DFT results

Task: estimate the B2GP-PLYP-D3(BJ)//ωB97X-D3(BJ) result for the gas-phase dissociative ionization e⁻ + benzotriazole → C6H4N3⁺ (SMILES c1ccc2c(c1)[N]N=N2) + H + 2 e⁻ (remark: this method's mean absolute error is over its lab check's limit; a ground state's spin is unsure).
Answer: thermodynamic threshold energy at 0 K 13.48 eV